{"compound": "wurtzite Al₀.₇₅Sc₀.₂₅N:Ge with 6.25% cation-site substitution and 2.08% of cation sites vacant for charge compensation", "system": "fully relaxed Al₃₂Sc₁₂Ge₃N₄₈ supercell, one special quasi-random structure", "method": "r2SCAN+rVV10", "volume per cation site [Å³]": 22.57, "c/a ratio": 1.555, "mean internal parameter u": 0.3926}